PtAuBi [F-43m] by DFT (r2SCAN) → unscreened intraband plasma energy 6.25 eV, lowest plasmon excitation energy 8.60 eV, negative of the ratio of the real to the imaginary part of the permittivity at 633 nm 0.02, solar absorptance αs (opaque) 37 %, T_lum (film thickness 10 nm) 23 %, average interband ε₂ between 800 and 2500 nm 26
Mg2Pd2Ga [C2/c] by DFT (r2SCAN) → unscreened intraband plasma energy 4.76 eV, minimum Drude plasma frequency over polarization directions 3.78 eV, lowest plasmon excitation energy 11.27 eV, negative of the ratio of the real to the imaginary part of the permittivity at 633 nm 0.60, solar absorptance αs (opaque) 32 %, T_lum (film thickness 10 nm) 30 %
L12 ScAl3 [Pm-3m] by DFT (r2SCAN) → unscreened intraband plasma energy 5.91 eV, lowest plasmon excitation energy 15.54 eV, solar absorptance αs (opaque) 40 %, T_lum (film thickness 10 nm) 11 %, average interband ε₂ between 800 and 2500 nm 12
MgAg2Cd [Fm-3m] by DFT (r2SCAN) → unscreened intraband plasma energy 8.76 eV, lowest plasmon excitation energy 7.62 eV, negative of the ratio of the real to the imaginary part of the permittivity at 633 nm 1.7, solar absorptance αs (opaque) 19 %, T_lum (film thickness 10 nm) 37 %, average interband ε₂ between 800 and 2500 nm 5.3
BaPb [Cmcm] by DFT (r2SCAN) → unscreened intraband plasma energy 2.14 eV, minimum Drude plasma frequency over polarization directions 1.07 eV, lowest plasmon excitation energy 9.40 eV, solar absorptance αs (opaque) 56 %, T_lum (film thickness 10 nm) 27 %, hyperbolic bandwidth 0.02 eV
La3Ni2Rh2Ge4 [Immm] by DFT (r2SCAN) → unscreened intraband plasma energy 3.48 eV, minimum Drude plasma frequency over polarization directions 2.26 eV, lowest plasmon excitation energy 14.52 eV, negative of the ratio of the real to the imaginary part of the permittivity at 633 nm 0.03, solar absorptance αs (opaque) 44 %, T_lum (film thickness 10 nm) 33 %
PdRhTe [P21/m] by DFT (r2SCAN) → unscreened intraband plasma energy 4.14 eV, minimum Drude plasma frequency over polarization directions 3.09 eV, lowest plasmon excitation energy 19.93 eV, negative of the ratio of the real to the imaginary part of the permittivity at 633 nm 0.02, solar absorptance αs (opaque) 44 %, T_lum (film thickness 10 nm) 25 %
La6Mg5Sn [Cmmm] by DFT (r2SCAN) → unscreened intraband plasma energy 2.22 eV, minimum Drude plasma frequency over polarization directions 1.97 eV, lowest plasmon excitation energy 10.87 eV, negative of the ratio of the real to the imaginary part of the permittivity at 633 nm 0.29, solar absorptance αs (opaque) 41 %, T_lum (film thickness 10 nm) 26 %
ScCu2Si [Cmcm] by DFT (r2SCAN) → unscreened intraband plasma energy 4.40 eV, minimum Drude plasma frequency over polarization directions 3.65 eV, lowest plasmon excitation energy 16.11 eV, solar absorptance αs (opaque) 46 %, T_lum (film thickness 10 nm) 22 %, hyperbolic bandwidth 0.00 eV
Ti3Ta2C4 [C2/m] by DFT (r2SCAN) → unscreened intraband plasma energy 3.29 eV, minimum Drude plasma frequency over polarization directions 2.81 eV, lowest plasmon excitation energy 22.88 eV, solar absorptance αs (opaque) 48 %, T_lum (film thickness 10 nm) 22 %, hyperbolic bandwidth 0.00 eV
La2RhSn6 [Amm2] by DFT (r2SCAN) → unscreened intraband plasma energy 3.60 eV, minimum Drude plasma frequency over polarization directions 1.54 eV, lowest plasmon excitation energy 13.21 eV, solar absorptance αs (opaque) 44 %, T_lum (film thickness 10 nm) 26 %, hyperbolic bandwidth 0.00 eV
Sr2Pt3ZnSn4 [P-4m2] by DFT (r2SCAN) → unscreened intraband plasma energy 4.89 eV, minimum Drude plasma frequency over polarization directions 3.92 eV, lowest plasmon excitation energy 12.32 eV, negative of the ratio of the real to the imaginary part of the permittivity at 633 nm 0.36, solar absorptance αs (opaque) 38 %, T_lum (film thickness 10 nm) 31 %
Zn3Al13 [Amm2] by DFT (r2SCAN) → unscreened intraband plasma energy 9.95 eV, minimum Drude plasma frequency over polarization directions 9.86 eV, lowest plasmon excitation energy 15.76 eV, negative of the ratio of the real to the imaginary part of the permittivity at 633 nm 1.3, solar absorptance αs (opaque) 10 %, T_lum (film thickness 10 nm) 7 %
PdAu8Al6 [R-3] by DFT (r2SCAN) → unscreened intraband plasma energy 5.48 eV, minimum Drude plasma frequency over polarization directions 5.43 eV, negative of the ratio of the real to the imaginary part of the permittivity at 633 nm 0.53, solar absorptance αs (opaque) 28 %, T_lum (film thickness 10 nm) 18 %, hyperbolic bandwidth 0.00 eV
Y2Ni4PdAs3 [P-4m2] by DFT (r2SCAN) → unscreened intraband plasma energy 3.44 eV, minimum Drude plasma frequency over polarization directions 2.13 eV, lowest plasmon excitation energy 16.53 eV, solar absorptance αs (opaque) 45 %, T_lum (film thickness 10 nm) 31 %, hyperbolic bandwidth 0.00 eV
Zr4CuInN2 [P-6m2] by DFT (r2SCAN) → unscreened intraband plasma energy 3.25 eV, minimum Drude plasma frequency over polarization directions 2.05 eV, lowest plasmon excitation energy 14.67 eV, solar absorptance αs (opaque) 44 %, T_lum (film thickness 10 nm) 27 %, hyperbolic bandwidth 0.00 eV